According to mBEEF, a BaMg2AuAg(100) slab (I4mm, no. 107) (6.7 Å film) has a DOS near EF (about ±0.2 eV) of 0.451 states/eV per atom.

According to BEEF-vdW, a PtNi3(11-20) slab (R-3m, no. 166) (6.5 Å film) has a DOS near EF (about ±0.2 eV) of 1.604 states/eV per atom, a spin polarization near the Fermi level of -70.79 % and a highest spin magnetic moment among all atomic sites of 0.782 μB.

At the BEEF-vdW level, the (001) surface of FeCo4Ni7 (P-1) (6.0 Å film) shows a DOS near EF (about ±0.2 eV) of 1.087 states/eV per atom, a spin polarization near the Fermi level of -78.07 % and a highest spin magnetic moment among all atomic sites of 2.779 μB.

At the rMS-RPBEl level, a Pt5Ni(010) slab (Cmmm, no. 65) (17.4 Å film) shows a DOS near EF (about ±0.2 eV) of 1.311 states/eV per atom, a spin polarization near the Fermi level of -23.88 % and a highest spin magnetic moment among all atomic sites of 1.042 μB.

According to hybrid DFT (HSE06), a Sc2Fe3Al(10-10) slab (P63/mmc, no. 194) (8.6 Å film) has a DOS near EF (about ±0.2 eV) of 0.451 states/eV per atom, a spin polarization near the Fermi level of 18.19 % and a highest spin magnetic moment among all atomic sites of 2.925 μB.

According to r2SCAN+D3(BJ), Sc4AgCu2Ga (R-3m, no. 166) has a DOS near EF (about ±0.2 eV) of 0.692 states/eV per atom.

At the hybrid DFT (HSE06) level, ScRhCuSi2 (I-4m2, no. 119) shows a DOS near EF (about ±0.2 eV) of 0.494 states/eV per atom.

According to HSEsol+SOC, TaNbW2 (P4/mmm) has a DOS near EF (about ±0.2 eV) of 0.646 states/eV per atom and a Fermi-surface average of vF of 6.780 10⁵ m/s.

According to hybrid DFT (HSE06), the (100) surface of Mg2Sn5 (P4/mbm) (5.2 Å film) (remark: doubtful) has a DOS near EF (about ±0.2 eV) of 0.434 states/eV per atom.

At the DFT-PBEsol level, a CuZnOS(11-20) slab (P3m1, no. 156) (8.3 Å film) shows a DOS near EF (about ±0.2 eV) of 0.533 states/eV per atom.

At the sX-LDA level, a CdSb2(0001) slab (P-3m1, no. 164) (21.9 Å film) shows a DOS near EF (about ±0.2 eV) of 0.543 states/eV per atom.

According to rVV10, CaNbRh2 (P4/mmm, no. 123) has a DOS near EF (about ±0.2 eV) of 0.964 states/eV per atom and a Fermi-surface average of vF of 2.550 10⁵ m/s.

At the DFT-PBEsol level, Sc5Ru4Rh (P4/mmm, no. 123) shows a DOS near EF (about ±0.2 eV) of 0.788 states/eV per atom.

At the DFT (r2SCAN) level, a NbMoPt4(110) slab (Pmmm, no. 47) (9.1 Å film) shows a DOS near EF (about ±0.2 eV) of 0.768 states/eV per atom.

At the DFT (r2SCAN) level, a V2Ru(10-11) slab (P-3m1, no. 164) (10.7 Å film) shows a DOS near EF (about ±0.2 eV) of 0.863 states/eV per atom.

According to r2SCAN+rVV10, Sr2NiCu3Si2 (P3m1, no. 156) has a DOS near EF (about ±0.2 eV) of 0.377 states/eV per atom.